At the HISS level, substitutional N on an O site with added F near the amorphous Al$_2$O$_3$/amorphous InGaZnO$_4$ interface (6.5 Å from interface 1 on the amorphous InGaZnO$_4$ side) (remark: one site in one model; includes a wider rearrangement of the stack; not checked against measurements) shows an energy gain on capture of a free F atom (positive if bound) without change of the charge state +2 of 2.55 eV and an energy gain on capture of a free F atom (positive if bound) without change of the charge state 0 of 4.17 eV.